Crystal & Space group & System & Theory & Remark & Result \\
\hline
La2Ir & P-3m1 & (10-10) surface, 10.9 Å film & rev-vdW-DF2 & doubtful: it includes the strain energy of another functional's geometry & surface energy σ 0.99 J/m^2 \\
ThCr2Si2-type As$_{2}$BaRu$_{2}$ & - & - & WC & - & D(E) averaged from about 0.2 eV below to about 0.2 eV above E$_{F}$ 0.366 states/eV per atom \\
ordered Cd$_{0.125}$Hg$_{0.375}$Zn$_{0.5}$Te & Pmm2, #25 & neutral vacancy on the Te sublattice (next to 4 Zn), 32-atom cell, chemical potentials of the pure elements & PBEsol & - & defect formation energy 3.20 eV \\
La$_{2}$Mg$_{3}$Pd$_{2}$ & C2/m, #12 & - & rev-vdW-DF2 & - & D(E) averaged from about 0.2 eV below to about 0.2 eV above E$_{F}$ 0.616 states/eV per atom \\
Al$_{2}$B$_{2}$Co$_{3}$ & Cmmm, #65 & (100) facet, 7.3-Å-thick slab & r2SCAN & - & magnetization M 0.42 μ_B/atom \\
wolframite-type scandium orthotantalate & - & substitutional vanadium on the Sc site, on 1 of 4 sublattice sites & B3PW91 & - & calculated largest energy gap near the Fermi level 3.250 eV; calculated HOMO-LUMO gap 3.250 eV; net spin magnetization integrated over the cell 2 Bohr magnetons; maximum site-projected spin moment 1.846 Bohr magnetons \\
BaSrMgS2I2 & I4mm & - & HSE06 & - & cell volume per atom 30.8 Å3/atom \\
ordered Ga$_{0.5}$Al$_{0.5}$Cl$_{2}$ & P2$_{1}$/c, #14 & substitutional O on the Cl site (site 2 of 4), on 1 of 16 sublattice sites & rVV10 & doubtful: the result may have an error that comes from the set-up or the analysis & maximum site-projected spin moment 0.196 Bohr magnetons \\